SnGeO4 in P21/c by DFT-r2SCAN → theoretical band gap 1.6 eV
As4 Sr3(010) slab in Fdd2, thickness t = 13.3 Å by SCAN → ionization energy 3.5 eV